Crystal; Space group; System; Functional; Remark; Formation energy E_f [eV]
tetragonal NiSiP2; P-4m2, No. 115; neutral vacancy on the Si sublattice (V_Si), 32-atom host supercell, chemical potentials taken from the elemental phases; DFT-HSE06; doubtful: it includes the strain energy of another functional's geometry; 2.88